First-principles data

DFT (PBEsol) predicts that orthorhombic ZrInSb₂ (Amm2, no. 38) has an electronic DOS in a window of about ±0.2 eV centered on the Fermi energy of 0.333 states/eV per atom, a mean magnitude of the group velocity on the Fermi surface of 6.672 10⁵ m/s, a Voigt–Reuss–Hill shear modulus of 40.76 GPa, a polycrystalline Young's modulus (Hill) of 104.7 GPa, a polycrystalline Poisson's ratio ν (Hill average) of 0.284 and a longitudinal sound velocity v_l (polycrystalline) of 4.185 km s⁻¹.

PBEsol+DMFT gives rock-salt CrN (Fm-3m) (remark: not the ground state) a largest persistent d-electron local moment in the paramagnet of 2.785 Bohr magnetons and a maximum short-time (τ = 0) d-shell moment of 3.004 Bohr magnetons.

DD-RSH-CAM gives a P atom occupying an As lattice site (site 2 of 2) in tetragonal Ti₃Ni₄As₄ (I-42m, no. 121) (1-in-12 replacement) a computed largest E_g near the Fermi energy of 0.781 eV and a computed energy separation between the highest filled and lowest empty states of 0.781 eV.

r2SCAN+rVV10 predicts that the (010) surface of Fe2Nb2O7 (C2/m) (8.1 Å film) has a valence band maximum below the vacuum level of 4.86 eV.